DFT results

According to rev-vdW-DF2, Al(Me-amd)(C2H5)2 adsorbed on Al-terminated RuAl(100) (Me-amd: N,N'-dimethylacetamidinate) has a Al-N bond length within the adsorbate of 2.04 Å and a longest C-N bond length within the adsorbate of 1.47 Å.